compound  symmetry  system  method  remark  result
clean ruthenium (0001) surface  -  ordered monolayer of the phosphonic acid C12H27O3P (R-PO(OH)2 → RPO3H* + ½ H2, R = dodecyl), 3.17 molecules per nm², 1 per cell  optB88-vdW on rev-vdW-DF2 geometries  not checked against measurements  reaction energy per molecule relative to the uncoated surface and gas-phase molecules (negative = favorable) -3.33 eV
W substituting for Al at the Σ5 (210)[001] symmetric tilt grain boundary in RuAl with the CsCl structure  -  substituting for Al 3.6 Å from the boundary plane, one solute atom per 1.19 nm²  DFT (r2SCAN)  not checked against measurements  segregation energy from substitutional solution in the RuAl bulk (negative when the solute is bound) 0.46 eV
amorphous indium gallium zinc oxide with an atomic ratio of In:Ga:Zn = 1:1:4  -  In atom (with a share of the trapped electrons; neighbours O at 2.15, 2.23, 2.29 and 2.31 Å; nearest metal Zn at 2.72 Å; 1.51 Å from the defect) at an O vacancy (charge 0; the missing O was bonded to 2 In and 2 Zn; nearest metals In at 1.5 Å, Zn at 1.8 Å, Zn at 2.2 Å, Ga at 3.0 Å and In at 3.1 Å)  DFT (r2SCAN)  a learned potential made the glass  change in atomic-sphere s occupancy Δns (same atom, with the defect minus without) 0.13
short-circuited capacitor of tetragonal P4mm BaTiO₃ (001) between a SrO-terminated SrRuO₃(001) bottom electrode and a SrO-terminated SrMoO₃(001) top electrode  -  17 cation planes thick, ending in TiO2, cubic perovskite SrRuO3 and cubic perovskite SrMoO3 strained to fit the film, abrupt single-domain model, polarized away from the top interface, at the interface that the polarization points away from  r²SCAN+rVV10  not checked against measurements  number of contacts from film Ti to electrode Sr, normalized by interface area 25.4 per nm²; d_min(Ti_film–Sr_electrode) 3.37 Å; mean interfacial bond length between film Ti and electrode Sr 3.37 Å; number of contacts from film Ba to electrode Sr, normalized by interface area 6.4 per nm²; d_min(Ba_film–Sr_electrode) 3.88 Å; mean interfacial bond length between film Ba and electrode Sr 3.88 Å
polar orthorhombic (Pca21) Hf0.5Zr0.5O2 with Al on 6.25% of the cation sites, Ti on 3.12% of the cation sites and compensating vacancies on 1.56% of the O sites  -  stress-free, one quasi-random Zr15Hf14Al2TiO63 cell  DFT (r2SCAN)  not checked against measurements  average high-frequency dielectric constant ε∞ 4.81
rhombohedral LaAlO3  R-3c  Ca on La's site next to N on O's site, in its lowest form at each charge  DFT (r2SCAN)  rough, as the host's stress is far from linear; depends on the cell's size; not checked against measurements  relaxation volume (charge state +3, electron reservoir at the VBM) 9.3 Å³; defect relaxation volume in charge state +3 at EF = E_CBM 6.5 Å³
gaseous Si(OMe)2(OEt)  -  name: ethoxodimethoxosilicon  binary-encounter-Bethe (BEB) theory on G0W0 levels//ωB97X-D3(BJ)  not checked against measurements  total electron impact ionisation cross-section at 8 eV 0.00944 Å²; total electron impact ionisation cross-section at 10 eV 0.231 Å²; total electron impact ionisation cross-section at 12 eV 0.650 Å²; total electron impact ionisation cross-section at 15 eV 2.35 Å²; total electron impact ionisation cross-section at 20 eV 6.48 Å²; total electron impact ionisation cross-section at 30 eV 12.9 Å²
Cu(dmap)2 adsorbed on Al/Cu-terminated θ-CuAl2(101)  -  dmap: 1-dimethylamino-2-propoxide  detailed balance with unit sticking on r²SCAN+rVV10//rev-vdW-DF2  the same calculation in rev-vdW-DF2 missed its lab check on binding energies; a bond is so stretched that an adsorbate may be little more than its pieces; some starts fell apart, so it may be short-lived  base-10 logarithm of the desorption rate constant in s⁻¹ at 200 °C -26.6; base-10 logarithm of the desorption rate constant in s⁻¹ at 300 °C -18.9; base-10 logarithm of the desorption rate constant in s⁻¹ at 400 °C -13.4
single magnesium adatom at an A-type step, with its square microfacet, on Hf(0001)  -  -  transition-state theory on RPBE with PBEsol's prefactor  the same calculation in r2SCAN+rVV10 missed its lab check on barriers; the slab's magnetism may be an artefact  per-path rate constant for interlayer hopping down the step at 25 °C 220 s⁻¹; per-path rate constant for interlayer hopping down the step at 100 °C 21000 s⁻¹; per-path rate constant for interlayer hopping down the step at 250 °C 3.7e+06 s⁻¹; per-path rate constant for interlayer hopping down the step at 400 °C 6.6e+07 s⁻¹
(110) face of AlAs, otherwise bare  -  reaction CH3* + H* → CH4(g) (recombinative desorption) at two top atoms that face each other across a trough (Al-CH3 and As-H), 1.36 nm² cell  HSE06-D3(BJ)//r²SCAN+rVV10  its k-points omit Γ, so the gap may be too wide  theoretical electronic gap of the thin slab model with its surface states prior to the reaction step 2.11 eV; vacuum-referenced highest occupied level of the unreacted slab -5.81 eV; E_LUMO − E_vac of the slab before reaction -3.70 eV; theoretical E_LUMO − E_HOMO of the thin slab in the TS configuration (surface states counted) 2.17 eV; theoretical energy gap of the reacted thin slab including surface states once any gaseous product has left 2.20 eV; vacuum-referenced highest occupied level of the reacted slab once any volatile product has desorbed -6.00 eV
gaseous Ga(NEt2)2  -  name: bis(diethylamido)gallium  binary-encounter-Bethe (BEB) theory on G0W0 levels//ωB97X-D3(BJ)  not checked against measurements  electron energy at the peak of the ionisation cross section 72 eV
C_Hf defect near the interface between amorphous HfO₂ and the amorphous InGaZn₄O₇ beneath it  -  1.2 Å into the amorphous HfO2 from interface 1, at a site bonded to 5 O  TASK  one site in one model; includes a wider rearrangement of the stack; involves a charge at which the stack's own anions bond to each other; the same calculation in HSE06 missed its lab check  (+2/0) charge transition level above the VBM of amorphous InGaZn₄O₇ 0.50 eV
rock-salt GaN co-doped with 4.17 at.% Be and 4.17 at.% Ge (cation basis)  -  stress-free, one quasi-random Ga44Be2Ge2N48 cell  r²SCAN+rVV10  -  effective coordination number of N 5.6; mean bond length around N 2.078 Å
AlOs  Pm3̄m  vacancy-assisted Ag migration, on Al's site, paired with a vacancy of Al  DFT (r2SCAN)  -  Bader charge on Ag at the saddle point -0.99 e; magnetic moment of Ag at the transition state 0.01 Bohr magnetons; transition-state relaxation volume 6.8 Å³; minimum Ag-Al distance at the transition state 2.37 Å; minimum Ag-Os distance at the transition state 2.76 Å
alpha-Al₂O₃  R3̄c  Ag in an interstitial position, net spin 0 μB at charge +1 and 1 μB at charge 0  HSE06 + one-dimensional multiphonon theory  the same atoms are lower as another defect; one charge is never the lowest (negative U); from an extrapolated curve; near or past the s-wave limit, so it only shows fast capture; such values missed their lab check badly, and real capture can be far faster  direct multiphonon electron capture cross-section at 300 K, charge state +1 4.5e-13 cm²; direct multiphonon electron capture cross-section at 150 K, charge state +1 5.7e-13 cm²; direct multiphonon electron capture cross-section at 450 K, charge state +1 3.8e-13 cm²; nonradiative electron capture coefficient at 300 K, direct multiphonon emission, for a center initially in charge state +1 8.6e-06 cm³/s; apparent activation energy for thermally activated electron capture, from σn(T) near 300 K, capture at charge +1 -0.01 eV
amorphous indium gallium zinc oxide with an atomic ratio of In:Ga:Zn = 1:2:1  -  In atom (with a share of the trapped electrons; neighbours O at 2.11, 2.11 and 2.24 Å; nearest metal In at 2.91 Å; 3.6 Å from the defect) at an O vacancy holding one H (charge -1; as H on metal; the missing O was bonded to 1 In and 2 Ga; nearest metals Ga at 1.9 Å, Ga at 1.9 Å, Zn at 3.0 Å, Ga at 3.1 Å and Ga at 3.2 Å)  DFT (r2SCAN)  a learned potential made the glass; it may ionize in a larger cell; metals trap two of the electrons, and in HSE06 such forms are almost never as stable as charge +1; includes a lasting rearrangement of the glass  change in atomic-sphere s occupancy Δns (same atom, with the defect minus without) 0.23
single Ar atom inserted into amorphous MoN  -  in one cell, at the most stable site, with nearby atoms Mo 2.82, Mo 2.86, N 2.92, N 2.96, N 3.10, N 3.21, N 3.23, Mo 3.31, Mo 3.35, Mo 3.39, Mo 3.43 Å away, without zero-point energy  DFT (r2SCAN)  not checked against measurements; the glass itself settled at a site, which makes this unsure; a most stable site has a host atom moved to another place, and a lower one may have been missed; a learned potential made the glass  solution energy at the most stable site per atom, from Ar gas 2.76 eV
amorphous Ga-Zn oxide (Ga:Zn = 1:2)  -  O atom (bonded to 2 Ga and 2 Zn at 1.92 to 2.04 Å), defect-free, quenched sample 6  HSE06 on r²SCAN geometries  such values missed their lab check; a learned potential made the glass  ¹⁷O quadrupole coupling C_Q (eQV_zz/h) 1.66 MHz
rutile O₂Ti  P4₂/mnm  pair made of a Ga dopant on a Ti site and H in an interstitial position, charge -1, spin 1/2, about C1 symmetry, nucleus: Ti with 6 O at 1.95 to 2.04 Å, with the most spin  hybrid DFT (HSE06)  -  spin density integrated over the atom's Voronoi cell 0.720 electrons; integrated s spin density inside the atomic PAW sphere 0.007 electrons; p-projected spin magnetization within the atom's PAW sphere 0.006 electrons; Nd↑ − Nd↓ in the atom's PAW sphere 0.700 electrons
amorphous InGaZnO₄ (a-InGaZnO₄)  -  In atom (with a share of the trapped electrons; neighbours O at 2.15, 2.19, 2.22 and 2.33 Å; nearest metal Ga at 2.68 Å; 4.92 Å from the defect) at an O vacancy holding one H (charge -1; as H on metal; the missing O was bonded to 1 In, 2 Ga and 1 Zn; nearest metals Zn at 1.9 Å, Ga at 1.9 Å, In at 2.5 Å, Ga at 2.9 Å and Ga at 3.1 Å)  LAK on r²SCAN geometries  such values missed their lab check, which had only other elements; a learned potential made the glass; it may ionize in a larger cell; metals trap two of the electrons, and in HSE06 such forms are almost never as stable as charge +1; includes a lasting rearrangement of the glass  ¹¹⁵In quadrupolar coupling constant C_Q 172 MHz; η (EFG) 0.64
Al₃InP₄  P4̄3m  Gd dopant on an In site, an ordered alloy  hybrid DFT (HSE06)  -  nearest-neighbour Gd–P distance, charge state 0 2.65 Å; Gd dopant offset from the lattice site at q = 0 0.02 Å
ZB AsGa  -  F dopant on an As site, net spin 0 μB at charge +2 and 1 μB at charge +1  hybrid DFT (HSE06)  one charge is never the lowest (negative U); such values missed their lab check  Franck–Condon energy EFC in final charge state +2, from the ground-state geometry of initial charge state +1 0.56 eV; Huang-Rhys parameter for charge state +2, from the relaxed geometry of charge state +1 41; effective phonon frequency ħΩ for charge state +2 in the +2/+1 configuration coordinate diagram 13 meV; Franck–Condon energy EFC in final charge state +1, from the ground-state geometry of initial charge state +2 0.35 eV; Huang-Rhys parameter for charge state +1, from the relaxed geometry of charge state +2 27; effective phonon frequency ħΩ for charge state +1 in the +2/+1 configuration coordinate diagram 13 meV
heavily doped SiGe (F-43m) with 3.12% substitution of Ge by Mg ([Mg] = 7.3×10²⁰ cm⁻³)  -  ordered alloy, periodic array of neutral dopants, at the undoped r2SCAN lattice, no spin-orbit coupling  LAK on r²SCAN geometries  not checked against measurements; its carriers are neither clearly free nor bound; the valence band edge is ill-defined  theoretical mean energy of the minority-spin in-gap impurity band above the valence band maximum 0.17 eV; theoretical lower edge of the minority-spin impurity band in the gap relative to the VBM 0.05 eV; theoretical top of the spin-down (minority) in-gap impurity band, referenced to the valence band top 0.40 eV; minority-spin (↓) in-gap IB filling 14 %; proportion of the impurity-induced minority-spin gap states residing on magnesium 5 %; total projected weight on Mg's neighbors of the in-gap impurity states in the minority spin channel 31 %
AlN(101̄0) with one OH adsorbed at each top-layer Al site and one H at each top-layer N site  -  surface O atom (bonded to 2 H and Al; donating an H bond to Cl, donating an H bond to O; level with the adsorbate-free surface's top heavy atom) beside intact adsorbed AlCl3, coverage 1.08 per nm²  r²SCAN ΔSCF on r²SCAN+rVV10 geometries  its lab check passed, but had no case like this; the surface is metastable, as it has a lower form; a bond of the surface opens  EB(O 1s) (adsorbate-free surface E_vac = 0, calibrated to one experimental line) 538.79 eV
zinc-blende InP  -  In-on-P antisite defect, net spin 2 μB at charge 0 and 1 μB at charge -1  HISS  such barriers missed their lab check, and real ones can be far lower  Eb (Marcus), electron capture, q = 0 0.08 eV; Marcus barrier for valence-band hole capture by the -1 charge state 0.68 eV
P4mm PbTiO₃(001) slab between two SrO-terminated SrRuO₃(001) electrodes held at the same potential  -  17 cation planes thick, ending in TiO2, cubic perovskite SrRuO3 strained to fit the film, abrupt single-domain model, with Nb in place of all the outermost cations at its top interface, polarized away from the top interface, reached by spontaneous reversal from the opposite polarity, planes counted from the interface that the polarization points away from  r²SCAN+rVV10  not checked against measurements  Fermi-level density of states of cation layer 7 0.0072 per eV per cation; Fermi-level density of states of cation layer 8 0.00055 per eV per cation; Fermi-level density of states of cation layer 9 0.053 per eV per cation; Fermi-level density of states of cation layer 10 0.0017 per eV per cation; Fermi-level density of states of cation layer 11 0.18 per eV per cation; Fermi-level density of states of cation layer 12 0.0032 per eV per cation
the reaction CH3CCCHCCHCH* → CHCHCCHC* + CH3C* on Co/Si-terminated CoSi2(110)  -  -  optB88-vdW//rev-vdW-DF2  not checked against measurements  reaction energy with each species adsorbed separately 0.10 eV
antipolar o-ZrO₂ (001) film (Pbca, freestanding, 6 cation layers thick)  -  indexed on a 10.1 × 5.3 × 5.1 Å cell, with 2 × (O replaced by NH) on each face per 53 Å² cell  r²SCAN+rVV10  not checked against measurements  average metal–NH₂ bond length of surface μ_2-NH₂ 2.26 Å; mean Bader charge of surface μ_2-NH₂ -0.60 e; average bond length d_avg of surface O coordinated to 2 metal atoms 2.01 Å; mean net Bader charge of surface O coordinated to 2 metal atoms -1.25 e; average bond length d_avg of surface O coordinated to 3 metal atoms 2.16 Å; mean net Bader charge of surface O coordinated to 3 metal atoms -1.35 e
BN  F4̄3m  Sr dopant on a B site  hybrid DFT (HSE06)  not converged with the cell's size; the host's gap may be too narrow; not checked against measurements  (-1/0) CTL above the VBM 1.96 eV; (-1/0) CTL below the CBM 3.83 eV
CH₃NH₂* → CH₂NH₂* + H* step on a η2-CuAl(001) slab with Al/Cu termination, Miller indices referred to axes b < c < a  -  -  optB88-vdW//rev-vdW-DF2  not checked against measurements  reaction energy with each species adsorbed separately -0.19 eV
hydroxylated monoclinic HfO2(001), with 7.6 bridging OH per nm², then modified (OH replaced by F: 0.9 per nm²)  -  recoil ejection of HfF from the surface, kick along the outward normal to the group HfF as a whole with ligands that it shared with its neighbours, which has 5 Hf-O and 1 F-Hf bonds to the surface and whose Hf lies 1.75 Å below the highest atom, 1.06 nm² cell at 0 K  DFT (r2SCAN)  -  pre-recoil average Bader net charge of the oxygen atoms bonded to it -1.31 e
reaction Ir(C2H4)2(acac)* → Ir(C2H4)2* + acac* on Ir(211) precovered with 2.2 Si per nm²  -  1.82 nm² cell, acac: acetylacetonate  harmonic transition-state theory on RPBE//rev-vdW-DF2  may be too fast, as any rise to the separated fragments isn't counted  log₁₀ of the surface reaction probability per collision from the gas phase at 300 °C -1.5